According to SevenNet-0 (machine-learned potential), ordered SrMg0.25Zn0.75Ge in Imm2 has a bulk modulus B of 36 GPa. At the sX-LDA level, MnCr4AgSe8 in F-43m shows a highest spin moment of any atom of 4.634 Bohr magnetons. According to DFT-r2SCAN, AgAuBa in C2/m (-1.5% uniaxial deformation along [100]) has a d_max from Au to its first coordination shell of 2.857 Å and an average strain perpendicular to the loading direction of 0.345 %. According to DFT-r2SCAN, Y2Si2O7 in Fd-3m (-1% uniaxial strain along [110]) (remark: doubtful) has an average electron effective mass of 1.31 m0. According to DFT-r2SCAN, ordered Hf0.5Zr0.5Co2 in P-3m1 has a net spin moment of 0.8 μB per atom. At the DFT-PBEsol level, Sc3Ir4Zn in R-3m shows a ΔHf of -0.8 eV per atom. At the DFT-r2SCAN level, Ga3RuLa in I4mm shows a volume of 20 A^3/atom. According to DFT-r2SCAN, Hf3SnSi in Cmmm has a calculated energy band gap of 0.0 eV.